Calculated properties

r²SCAN+rVV10 run on initially clean rutile GeO2(110) with 2.8 adsorbed HBr molecules per nm², 1.07 nm^2 surface supercell (remark: from a provisional projection; sensitive to the slab's thickness) finished: mean Br-Ge ICOHP for added Br bonded to 1 Ge = -4.95 eV, mean bromine–germanium bond order (ICOBI) for added bromine bound to 1 Ge = 0.71